Simulation summary

With r2SCAN meta-GGA, we obtain for Rh$_4$SiZn$_3$ in R$\bar{3}$m an unscreened free-carrier plasma energy ħω_p of 5.65 eV, a minimum unscreened ħω_p over polarizations of 5.41 eV, a lowest plasmon energy ħω_pl of 19.58 eV, a total solar absorptance of an opaque surface of 42 %, a VLT (10 nm film) of 26 % and a width of the photon-energy range with hyperbolic dispersion of 0.00 eV.

Calculations on Ge$_4$IrPt$_3$Sc$_2$ in P$\bar{4}$m2 with r2SCAN meta-GGA yield an unscreened free-carrier plasma energy ħω_p of 4.16 eV, a minimum unscreened ħω_p over polarizations of 4.01 eV, a lowest plasmon energy ħω_pl of 18.21 eV, a total solar absorptance of an opaque surface of 45 %, a VLT (10 nm film) of 24 % and a width of the photon-energy range with hyperbolic dispersion of 0.00 eV.

With r2SCAN meta-GGA, we obtain for L12 MnNi$_3$ in Pm$\bar{3}$m an unscreened free-carrier plasma energy ħω_p of 5.89 eV, a lowest plasmon energy ħω_pl of 7.74 eV, a total solar absorptance of an opaque surface of 38 %, a VLT (10 nm film) of 13 % and an absorptive part ε$_2$ of the interband dielectric function averaged from 800 to 2500 nm of 27.

With r2SCAN meta-GGA, we obtain for Al$_4$IrY in Pmma an unscreened free-carrier plasma energy ħω_p of 2.60 eV, a minimum unscreened ħω_p over polarizations of 2.53 eV, a lowest plasmon energy ħω_pl of 16.30 eV, a total solar absorptance of an opaque surface of 44 %, a VLT (10 nm film) of 15 % and a width of the photon-energy range with hyperbolic dispersion of 0.00 eV.

Calculations on BaS$_{16}$Ti$_8$ in P$\bar{3}$m1 with r2SCAN+rVV10 yield an unscreened free-carrier plasma energy ħω_p of 2.05 eV, a minimum unscreened ħω_p over polarizations of 0.17 eV, a lowest plasmon energy ħω_pl of 0.65 eV, a transparency bandwidth above the plasmon resonance of 0.11 eV, a total solar absorptance of an opaque surface of 67 % and a VLT (10 nm film) of 44 %.

With r2SCAN meta-GGA, we obtain for Cu$_2$PtSc in Pmmn an unscreened free-carrier plasma energy ħω_p of 4.68 eV, a minimum unscreened ħω_p over polarizations of 4.06 eV, a lowest plasmon energy ħω_pl of 13.10 eV, a total solar absorptance of an opaque surface of 45 %, a VLT (10 nm film) of 25 % and a width of the photon-energy range with hyperbolic dispersion of 0.00 eV.

With r2SCAN meta-GGA, we obtain for Ga$_6$Ni$_3$Y$_2$ in P$\bar{6}$2m an unscreened free-carrier plasma energy ħω_p of 3.53 eV, a minimum unscreened ħω_p over polarizations of 2.95 eV, a lowest plasmon energy ħω_pl of 14.28 eV, a localized surface plasmon resonance quality factor −ε$_1$/ε$_2$ at 633 nm of 0.42, a total solar absorptance of an opaque surface of 37 % and a VLT (10 nm film) of 39 %.

With r2SCAN meta-GGA, we obtain for Y2MgRu2 in P4/mbm an unscreened free-carrier plasma energy ħω_p of 2.64 eV, a minimum unscreened ħω_p over polarizations of 2.30 eV, a lowest plasmon energy ħω_pl of 12.49 eV, a total solar absorptance of an opaque surface of 42 %, a VLT (10 nm film) of 17 % and a width of the photon-energy range with hyperbolic dispersion of 0.00 eV.

With r2SCAN meta-GGA, we obtain for CaSc$_2$Se$_3$ in Immm an unscreened free-carrier plasma energy ħω_p of 4.33 eV, a minimum unscreened ħω_p over polarizations of 3.79 eV, a lowest plasmon energy ħω_pl of 2.03 eV, a transparency bandwidth above the plasmon resonance of 0.00 eV, a localized surface plasmon resonance quality factor −ε$_1$/ε$_2$ at 633 nm of 0.11 and a total solar absorptance of an opaque surface of 53 %.

With r2SCAN meta-GGA, we obtain for Cu$_4$MgPd$_5$ in P4/mmm an unscreened free-carrier plasma energy ħω_p of 5.55 eV, a minimum unscreened ħω_p over polarizations of 5.15 eV, a localized surface plasmon resonance quality factor −ε$_1$/ε$_2$ at 633 nm of 0.48, a total solar absorptance of an opaque surface of 36 %, a VLT (10 nm film) of 26 % and a width of the photon-energy range with hyperbolic dispersion of 0.00 eV.

Calculations on BLaPt$_3$ in Imma with r2SCAN meta-GGA yield an unscreened free-carrier plasma energy ħω_p of 2.80 eV, a minimum unscreened ħω_p over polarizations of 2.42 eV, a lowest plasmon energy ħω_pl of 14.11 eV, a total solar absorptance of an opaque surface of 45 %, a VLT (10 nm film) of 25 % and a width of the photon-energy range with hyperbolic dispersion of 0.00 eV.

Calculations on La2Ir7 in R-3m with r2SCAN meta-GGA yield an unscreened free-carrier plasma energy ħω_p of 3.00 eV, a minimum unscreened ħω_p over polarizations of 2.58 eV, a localized surface plasmon resonance quality factor −ε$_1$/ε$_2$ at 633 nm of 0.21, a total solar absorptance of an opaque surface of 34 %, a VLT (10 nm film) of 15 % and a width of the photon-energy range with hyperbolic dispersion of 0.00 eV.

Calculations on AlIr$_4$ in I4/m with r2SCAN meta-GGA yield an unscreened free-carrier plasma energy ħω_p of 4.00 eV, a minimum unscreened ħω_p over polarizations of 3.69 eV, a lowest plasmon energy ħω_pl of 15.76 eV, a localized surface plasmon resonance quality factor −ε$_1$/ε$_2$ at 633 nm of 0.11, a total solar absorptance of an opaque surface of 33 % and a VLT (10 nm film) of 9 %.

With r2SCAN meta-GGA, we obtain for O$_5$Sb$_5$Sm$_9$ in P4/n an unscreened free-carrier plasma energy ħω_p of 2.19 eV, a minimum unscreened ħω_p over polarizations of 1.07 eV, a lowest plasmon energy ħω_pl of 1.02 eV, a transparency bandwidth above the plasmon resonance of 0.00 eV, a total solar absorptance of an opaque surface of 66 % and a VLT (10 nm film) of 41 %.

Calculations on AuBa$_2$Pd$_6$Si in C2/m with r2SCAN meta-GGA yield an unscreened free-carrier plasma energy ħω_p of 3.25 eV, a minimum unscreened ħω_p over polarizations of 2.78 eV, a total solar absorptance of an opaque surface of 49 %, a VLT (10 nm film) of 26 %, a width of the photon-energy range with hyperbolic dispersion of 0.00 eV and an absorptive part ε$_2$ of the interband dielectric function averaged from 800 to 2500 nm of 19.

Calculations on CCaSbY$_2$ in P4/mmm with r2SCAN meta-GGA yield an unscreened free-carrier plasma energy ħω_p of 3.46 eV, a minimum unscreened ħω_p over polarizations of 3.32 eV, a lowest plasmon energy ħω_pl of 13.43 eV, a total solar absorptance of an opaque surface of 60 %, a VLT (10 nm film) of 51 % and a width of the photon-energy range with hyperbolic dispersion of 0.00 eV.

Calculations on CaK$_8$Se$_6$ in I$\bar{4}$2m with r2SCAN+rVV10 yield an unscreened free-carrier plasma energy ħω_p of 2.22 eV, a minimum unscreened ħω_p over polarizations of 0.23 eV, a lowest plasmon energy ħω_pl of 2.05 eV, a transparency bandwidth above the plasmon resonance of 2.07 eV, a total solar absorptance of an opaque surface of 73 % and a VLT (10 nm film) of 98 %.

With r2SCAN meta-GGA, we obtain for BaMg2Ga3 in Cmcm an unscreened free-carrier plasma energy ħω_p of 3.21 eV, a minimum unscreened ħω_p over polarizations of 2.68 eV, a lowest plasmon energy ħω_pl of 11.69 eV, a localized surface plasmon resonance quality factor −ε$_1$/ε$_2$ at 633 nm of 0.01, a total solar absorptance of an opaque surface of 40 % and a VLT (10 nm film) of 16 %.

Calculations on RhAu4Zn5 in P4/mmm with r2SCAN meta-GGA yield an unscreened free-carrier plasma energy ħω_p of 7.12 eV, a minimum unscreened ħω_p over polarizations of 6.26 eV, a localized surface plasmon resonance quality factor −ε$_1$/ε$_2$ at 633 nm of 1.5, a total solar absorptance of an opaque surface of 22 %, a VLT (10 nm film) of 32 % and a width of the photon-energy range with hyperbolic dispersion of 0.00 eV.

Calculations on C$_2$GaSY$_4$ in P$\bar{6}$m2 with r2SCAN meta-GGA yield an unscreened free-carrier plasma energy ħω_p of 2.53 eV, a minimum unscreened ħω_p over polarizations of 0.37 eV, a lowest plasmon energy ħω_pl of 15.55 eV, a total solar absorptance of an opaque surface of 59 %, a VLT (10 nm film) of 43 % and a width of the photon-energy range with hyperbolic dispersion of 0.29 eV.

With r2SCAN meta-GGA, we obtain for ordered Sr$_{0.5}$Ca$_{0.5}$Al in Cmcm an unscreened free-carrier plasma energy ħω_p of 2.37 eV, a minimum unscreened ħω_p over polarizations of 1.90 eV, a lowest plasmon energy ħω_pl of 10.29 eV, a localized surface plasmon resonance quality factor −ε$_1$/ε$_2$ at 633 nm of 0.53, a total solar absorptance of an opaque surface of 45 % and a VLT (10 nm film) of 38 %.

Calculations on C$_4$La$_3$Ru in C2/m with r2SCAN meta-GGA yield an unscreened free-carrier plasma energy ħω_p of 2.67 eV, a minimum unscreened ħω_p over polarizations of 2.05 eV, a lowest plasmon energy ħω_pl of 10.75 eV, a localized surface plasmon resonance quality factor −ε$_1$/ε$_2$ at 633 nm of 0.13, a total solar absorptance of an opaque surface of 49 % and a VLT (10 nm film) of 38 %.

With r2SCAN meta-GGA, we obtain for BFe in I4$_1$/amd an unscreened free-carrier plasma energy ħω_p of 4.39 eV, a minimum unscreened ħω_p over polarizations of 3.15 eV, a lowest plasmon energy ħω_pl of 10.78 eV, a total solar absorptance of an opaque surface of 43 %, a VLT (10 nm film) of 27 % and a width of the photon-energy range with hyperbolic dispersion of 0.00 eV.

With r2SCAN meta-GGA, we obtain for AgAl$_2$LaSi in Imm2 an unscreened free-carrier plasma energy ħω_p of 2.87 eV, a minimum unscreened ħω_p over polarizations of 2.75 eV, a lowest plasmon energy ħω_pl of 14.00 eV, a total solar absorptance of an opaque surface of 43 %, a VLT (10 nm film) of 22 % and a width of the photon-energy range with hyperbolic dispersion of 0.00 eV.